Simulation summary

crystal  symmetry  system  functional  result  expt.
zinc blende BeTe  -  -  r2SCAN meta-GGA  unit cell dimension a 5.662 Å  a = 5.626 Å (sphalerite, 298 K)
H₂CdO₂  P3̄m1  Ag on the Cd site (Ag_Cd), 16.7% Ag  PBE+D3(BJ)  unit cell dimension a 3.542 Å; lattice constant c 4.559 Å; ⟨dNN⟩ (dopant site, 6-fold coordination) 2.342 Å; volumetric strain based on volume per atom -0.459 %  -
MgLi₂Si  P4̄3m  As on the Si site (As_Si), 1 in 8  DFT (PBEsol)  unit cell dimension a 6.330 Å; ⟨dNN⟩ (dopant site, 14-fold coordination) 2.979 Å; volumetric strain based on volume per atom 0.587 %  -
CdMgSSe  Pmm2  -  DFT (PBEsol)  unit cell dimension a 4.168 Å; lattice parameter b 4.169 Å; lattice constant c 17.54 Å  -
Mg₃SeTe₂  I4̄m2  Mn on the Mg site (Mn_Mg) (next to 2 Se and 2 Te), 16.7% Mn  r2SCAN meta-GGA  unit cell dimension a 4.446 Å; lattice constant c 18.69 Å; ⟨dNN⟩ (dopant site, 4-fold coordination) 2.661 Å; volumetric strain based on volume per atom -0.752 %  -
TaAlPb₂O₆  P4/mmm  -  DFT (PBEsol)  unit cell dimension a 3.944 Å; lattice constant c 7.813 Å; volumetric mass density 9.814 g/cc; mean distance to the closest neighbouring atom 2.082 Å; avg. distance from Ta to its 6 NNs 1.976 Å  -
Zr₆CN₅  P3̄m1  -  r2SCAN meta-GGA  unit cell dimension a 3.262 Å; lattice constant c 15.95 Å  -
inverse perovskite AlSc₃C  -  -  DFT (PBE)  unit cell dimension a 4.512 Å  a = 4.48 Å (perovskite)
SnSi₇C₈  R3m  -  DFT (PBE)  unit cell dimension a 3.159 Å; lattice constant c 62.16 Å  -
KNaI2  R-3m  Te substituting for I, 1 in 14  DFT (PBEsol)  unit cell dimension a 4.767 Å; lattice constant c 22.99 Å; ⟨dNN⟩ (dopant site, 6-fold coordination) 3.384 Å; volumetric strain based on volume per atom 0.128 %  -
NbZr₂HfN₄  P6̄m2  C on the N site (C_N) (next to 3 Nb and 3 Zr), 1 in 16  DFT (PBEsol)  unit cell dimension a 3.105 Å; lattice constant c 10.88 Å; ⟨dNN⟩ (dopant site, 6-fold coordination) 2.248 Å; volumetric strain based on volume per atom 0.376 %  -
Hg₃AsSe₄I  P6₃mc  P on the Se site (P_Se) (next to 1 As and 2 Hg), 1 in 16  PBE+D3(BJ)  unit cell dimension a 7.793 Å; lattice constant c 9.666 Å; ⟨dNN⟩ (dopant site, 3-fold coordination) 2.431 Å; volumetric strain based on volume per atom -0.838 %  -
Al₂In₂AsSb₃  Pm  Ge on the As site (Ge_As) (site 1 of 2), 1 in 4  r2SCAN meta-GGA  unit cell dimension a 8.829 Å; lattice parameter b 4.406 Å; lattice constant c 12.52 Å; ⟨dNN⟩ (dopant site, 4-fold coordination) 2.552 Å; volumetric strain based on volume per atom 0.106 %  -
SnSi₄Ge₅  Cm  -  DFT (PBEsol)  unit cell dimension a 6.912 Å; lattice parameter b 3.990 Å; lattice constant c 16.53 Å  -
Ga₂In₃P₂As₃  R3m  -  r2SCAN meta-GGA  unit cell dimension a 4.134 Å; lattice constant c 50.90 Å; volumetric mass density 5.095 g/cc; mean distance to the closest neighbouring atom 2.497 Å; closest atom–atom distance 2.444 Å  -
VTi₄HfN₆  P3m1  -  r2SCAN meta-GGA  unit cell dimension a 3.025 Å; lattice constant c 14.73 Å  -